First-principles data

Task: estimate the PBEsol ΔSCF on r²SCAN+rVV10 geometries result for a C atom (bonded to 3 H and Si; one of 3 alike) of intact adsorbed SiMe3(OH) on bare Mo(110) (coverage 0.89 per nm²) (remark: its lab check passed, but had no case like this).
Answer: C 1s binding energy (referenced to the Fermi level, calibrated to one measured line) 284.34 eV

Task: estimate the r²SCAN ΔSCF on r²SCAN+rVV10 geometries result for a C atom (bonded to 3 H and Al, and to W of the surface) of intact adsorbed AlMe2(OiPr) on clean W(110) (coverage 0.88 per nm²) (remark: its lab check passed, but had no case like this; at best metastable, as a reacted form is lower).
Answer: C 1s binding energy (referenced to the Fermi level, calibrated to one measured line) 283.40 eV

Q: What does r²SCAN ΔSCF on r²SCAN+rVV10 geometries give for a C atom (bonded to H, 2 C and Ru; one of 10 alike) of intact adsorbed RuCp2 on amorphous HfO2 surface with F at an areal density of 6.7 atoms/nm² (coverage 0.84 per nm²) (remark: its lab check passed, but had no case like this; one small patch, and a learned potential made the glass; the surface is metastable, as it has a lower form)?
A: The binding energy Eb of the carbon 1s level with respect to the vacuum level of the surface without adsorbates (calibrated to one measured line) is 290.53 eV.

Q: What does r²SCAN ΔSCF on r²SCAN+rVV10 geometries give for a C atom (in C4F4; bonded to 2 F and C, and to Al of the surface) of reacted hexafluorobutadiene (split into 2 × F (on Al) and C4F4 (on Al)) on clean Al(111) (coverage 0.91 per nm²) (remark: its lab check passed, but had no case like this; other products may be lower)?
A: The C 1s binding energy (referenced to the Fermi level, calibrated to one measured line) is 287.18 eV.